- trigonal Ru₂BiO₆ [P3̄1m, #162]: DFT-LDA (remark: doubtful: it includes the strain energy of another functional's geometry) E_f -1.3 eV/atom
- orthorhombic VSe [Cmcm, #63]: MACE-MPA-0 (machine-learned potential) (remark: doubtful) VRH shear modulus G 23.75 GPa, Young's modulus (Voigt–Reuss–Hill average) 64.74 GPa, Hill-averaged Poisson ratio 0.363, polycrystalline longitudinal elastic wave velocity vl 4.285 km s⁻¹, polycrystalline transverse sound velocity 1.987 km s⁻¹, Debye temperature from elastic wave velocities 254.6 K
- Ti5TaRu6 [Cmmm], -2% biaxial strain in the (100) plane: GGA-PBEsol average DOS within approximately ±0.4 eV of the Fermi level 0.473 states/eV per atom, energy relative to the unstrained structure 16.91 meV/atom, mean in-plane stress σ∥ (positive = tensile) -9.367 GPa
- orthorhombic Zr₃GeP [Cmcm, #63]: PET-OMAD-S (machine-learned potential) E_f -1.1 eV/atom
- LaY3Hf4O14 [R-3m]: PET-MAD-S 1.6+D3(BJ) (machine-learned potential) atomic volume 13 Å³ per atom
- Y2ZnAl [P4/mmm]: HSE12 average DOS within approximately ±0.2 eV of the Fermi level 0.315 states/eV per atom, mean Fermi speed 6.301 10⁵ m/s
- triclinic CuFeBr₂I₂ [P1, #1], ε_biax = +1% in the (010) plane: HSE (remark: doubtful) electron band mass 7.55 mₑ
- tetragonal La₄GeTeSe₂ [I4/mmm, #139]: HSE (remark: doubtful: it includes the strain energy of another functional's geometry) E_f -1.9 eV/atom
- ScTi2InN [P4/mmm]: BEEF-vdW elastic modulus C33 216.3 GPa, elastic modulus C44 73.22 GPa, Hill-averaged Poisson ratio 0.294, polycrystalline longitudinal elastic wave velocity vl 6.205 km s⁻¹, polycrystalline transverse sound velocity 3.352 km s⁻¹, Debye temperature from elastic wave velocities 443.4 K
- monoclinic NiPd₅C₂ [C2, #5]: GGA-PBEsol E_f 0.1 eV/atom
- orthorhombic Cd₃GeS₃Te [Amm2, #38], ε_biax = -3% in the (001) plane: PET-OMAD-S (machine-learned potential) energy relative to the unstrained structure 6.804 meV/atom, mean in-plane stress σ∥ (positive = tensile) -1.462 GPa
- tetragonal Au₂CuIn [P4/mmm, #123]: MACE-MPA-0 (machine-learned potential) lowest Γ-point phonon frequency excluding acoustic modes (imaginary reported as negative) 40.78 1/cm
- NaCuZrSe3 [Cmcm]: r²SCAN D_calc 5.199 g/cm^3, mean nearest-neighbor separation 2.562 Å, unit cell dimension a 3.845 Å, length of lattice vector b 13.56 Å, lattice parameter c 10.16 Å, average first-shell bond length around the Se site 2.414 Å
- MgMnCu4Al2 [P4/mmm]: r²SCAN (remark: not the ground state) E_f -0.2 eV/atom
- monoclinic SnWSSe₃ [Pm, #6]: r2SCAN+rVV10 average DOS within approximately ±0.2 eV of the Fermi level 0.226 states/eV per atom
- CrRuTe [Cmcm], at 4 GPa: PBEsol+DMFT theoretical bandgap energy 0.0 eV
- rhombohedral Sc₂TlSe [R3m, #160]: r²SCAN E_f -1.0 eV/atom
- WMo₂ReS₈, nanosheet, uniaxial Δa/a0 = +2%, with a the shortest lattice vector: GFN1-xTB (tight binding) average DOS within approximately ±0.2 eV of the Fermi level 0.308 states/eV per atom, energy relative to the unstrained structure 2.755 meV/atom, in-plane uniaxial stress (+ tensile, − compressive) 1.521 N/m
- cubic ZnN₂O₆ [Pa3̄, #205]: r2SCAN+D3(BJ) theoretical bandgap energy 3.8 eV
- monoclinic LaMnO₃ [C2/m, #12]: GGA-PBEsol (remark: not the ground state) theoretical bandgap energy 0.0 eV; vs experiment: LaMnO3 (orthorhombic perovskite, Pnma): optical gap 1.1 eV (approximate)
- tetragonal HfFe₂B₂ [I4/mmm, #139], ε_biax = +1.5% in the (001) plane: MACE-MPA-0 (machine-learned potential) energy relative to the unstrained structure 5.904 meV/atom, mean in-plane stress σ∥ (positive = tensile) 5.853 GPa
- rock-salt CdTe [Fm-3m], +0.75% biaxial strain in the (111) plane: GGA-PBEsol average DOS within approximately ±0.2 eV of the Fermi level 0.461 states/eV per atom, mean Fermi speed 5.941 10⁵ m/s, energy relative to the unstrained structure 0.541 meV/atom, mean in-plane stress σ∥ (positive = tensile) 0.525 GPa
- orthorhombic TiVO₄ [Pmn2₁, #31], using the VWO₄ cell parameters: GGA-PBEsol polycrystalline longitudinal elastic wave velocity vl 6.678 km s⁻¹, polycrystalline transverse sound velocity 3.845 km s⁻¹, Debye temperature from elastic wave velocities 568.8 K
- trigonal Al₅InSb₂As₄ [P3m1, #156]: GGA-PBEsol electron band mass 0.07 mₑ
- trigonal Nb₃CoNi₂Si₃ [P3m1, #156], ε_biax = -1% in the (0001) plane: r²SCAN atomic volume 15 Å³ per atom
- ZrSiC2 [P3m1], +0.75% biaxial strain in the (0001) plane: GGA-PBEsol atomic volume 13 Å³ per atom
- MgNiGaO4 [Imma]: BEEF-vdW net magnetization 0.1 μB per atom
- orthorhombic VClBr₃ [Pmn2₁, #31]: mBEEF net magnetization 0.2 μB per atom
- tetragonal FePtPdMn [I4̄m2, #119]: GGA-PBEsol (remark: not the ground state) E_f -0.1 eV/atom
- rhombohedral CaZnCdSO₆ [R3, #146]: GGA-PBEsol electron band mass 0.32 mₑ
- trigonal Ag₇Ni₂Sn₃ [P3m1, #156]: GGA-PBEsol net magnetization 0.0 μB per atom
- tetragonal Y₂ZnIn [P4/mmm, #123]: GGA-PBEsol atomic volume 24 Å³ per atom